DFT results

ωB97X-D3(BJ) predicts that gaseous CoCp(C2Me2) (name: (2-butyne)(cyclopentadienyl)cobalt) (remark: a ground state's spin is unsure) has a Hirshfeld charge q(Co) of 0.19 e, a Hirshfeld fragment charge of Cp of -0.16 e, a Hirshfeld charge on the 2-butyne ligand of -0.03 e, a Hirshfeld atomic spin population of cobalt of 1.94, an integrated spin density on the cyclopentadienyl moiety (Hirshfeld partitioning) of 0.13 and a Hirshfeld spin population on the 2-butyne ligand of -0.07.
ωB97X-D3(BJ) predicts that gaseous Co(tBu-dad)2 (name: bis(1,4-di-tert-butyl-1,4-diazabutadiene)cobalt) has a Hirshfeld charge q(Co) of 0.28 e, a Hirshfeld charge on each 1,4-di-tert-butyl-1,4-diazabutadiene ligand of -0.14 e, a Hirshfeld atomic spin population of cobalt of 2.48 and a Hirshfeld spin population on each 1,4-di-tert-butyl-1,4-diazabutadiene ligand of -0.74.